DFT results

We ran DFT-PBEsol on ordered NaTa₀.₅Nb₀.₅Se₁.₅Te₀.₅ [Cm] and found that its energy of mixing ΔE_mix (reference states: Na₂Nb₂Se₃Te and Na₂Ta₂Se₃Te, both in space group P3m1) is -1.335 meV atom⁻¹.